Simulation summary

BaPtGa3 [C2/c], Cd substitutional on Ga (5-fold site), sublattice concentration 1/18 by r²SCAN → lattice parameter along the a axis 6.528 Å, b-axis length 10.62 Å, lattice constant c 6.347 Å, mean distance between the dopant and its 5 nearest neighbours 2.827 Å, relative change in volume per atom 1.683 %